formula, symmetry, system, functional, remark, result
MgSnBr6, -, sheet, PBE+D3(BJ), doubtful, average electron effective mass 1.73 m0
As2Mg4Se, P-6m2, -, PBEsol+SOC, -, harmonic average of the effective mass of holes over crystal directions 0.462 m0
Se8WZr, P422, -, PET-OMat-S (machine-learned potential), -, volume 23 Å^3/atom
O6PbSrZr2, I-42m, "+3% biaxial strain in the (001) plane, other dimensions held", PBE, doubtful, average electron effective mass 0.50 m0
ClNa3O, Pm-3m, "+2% biaxial strain in the (111) plane, other dimensions held", PBEsol, -, harmonic average of the effective mass of holes over crystal directions 1.810 m0; energy relative to the unstrained structure 3.273 meV per atom; avg. in-plane stress (+ = tension) 1.528 GPa
BiCoO3, R3c, +2% biaxial strain in the (0001) plane, PBEsol, "doubtful: the average over energy may be far from the value at the Fermi level itself, and can even change the other way", DOS near E_F (about ±0.2 eV) 0.332 states/eV per atom
MnP-type iridium monosilicide, -, -, r2SCAN, -, DOS near E_F (about ±0.2 eV) 0.382 states/eV per atom
carbon, -, "atomically thin sheet, +4.8% uniaxial strain in its plane, at right angles to a shortest lattice vector", LCBOP (force field), -, energy relative to the unstrained structure 54.35 meV per atom; 2D uniaxial stress σ (positive in tension) 13.44 N/m
MoS2Te6W3, Pm, at 2 GPa, PBE+D3(BJ), -, maximum distance from S to its first-shell neighbors 2.408 angstrom; volume change -3.808 %
HfS2SnTe2, -, atomically thin sheet, PBEsol, doubtful, workfunction 5.4 eV
ordered InP0.4As0.6, Imm2, -, LDA, doubtful: it includes the strain energy of another functional's geometry, formation enthalpy -0.2 eV atom⁻¹
ordered MnS0.5Te0.5, Pm, +1.5% uniaxial strain along [100], r²SCAN+rVV10, -, net spin moment 0.0 μB per atom